{"compound": "solution-phase equilibrium C2H3O2⁻ + [Cr(C2H3O2)(H2O)5]²⁺ ⇌ [Cr(C2H3O2)2(H2O)4]⁺ + H2O (solvent: water)", "system": "ligand, in any protonation state: acetate", "method": "ωB97M-V/C-PCM//B3LYP-D4 with no outer waters", "remark": "the same calculation in ωB97M-V/SMD missed its lab check", "base-10 logarithm of the binding constant K at 25 °C": 19.2}
{"compound": "the aqueous equilibrium [Ce(H2O)8]³⁺ + C7H4O3²⁻ ⇌ [Ce(C7H4O3)(H2O)6]⁺ + 2 H2O", "system": "ligand, in any protonation state: salicylate", "method": "r2SCAN-D4/SMD//B3LYP-D4 with 12 explicit outer waters", "remark": "the same calculation in ωB97M-V/SMD missed its lab check; the method's mean absolute error on like measurements is 2.9 log units; Ce's f orbital was held fixed, which can move it by several kJ/mol", "base-10 logarithm of the binding constant K at 25 °C": 11.1}
{"compound": "Fe(NO3)(H2O)5+ + NO3- = Fe(NO3)2(H2O)3 + 2 H2O (in aqueous solution)", "system": "ligand, in any protonation state: nitrate", "method": "PBE0-D3(BJ)/SMD//B3LYP-D4 with 12 explicit outer waters", "remark": "the same calculation in ωB97M-V/SMD missed its lab check; the method's mean absolute error on like measurements is 3.3 log units", "base-10 logarithm of the binding constant K at 25 °C": 3.5}
{"compound": "reaction [Au(C2H3N3)(H2O)3]³⁺ + C2H3N3 ⇌ [Au(C2H3N3)2(H2O)2]³⁺ + H2O in aqueous solution", "system": "ligand, in any protonation state: 1,2,4-triazole", "method": "PBE0-D3(BJ)/SMD//B3LYP-D4 with no outer waters", "remark": "the same calculation in ωB97M-V/SMD missed its lab check; the method's mean absolute error on like measurements is 10.0 log units", "base-10 logarithm of the binding constant K at 25 °C": 14.1}
{"compound": "formation of [GaI2(H2O)4]⁺ from [GaI(H2O)5]²⁺ and I⁻ in water with loss of H2O", "method": "ωB97M-V/SMD//B3LYP-D4 with 12 explicit outer waters", "remark": "this method missed its lab check; the method's mean absolute error on like measurements is 2.5 log units", "base-10 logarithm of the binding constant K at 25 °C": -5.2, "standard Gibbs free energy change for the reaction at 25 °C [kJ/mol]": 29.7}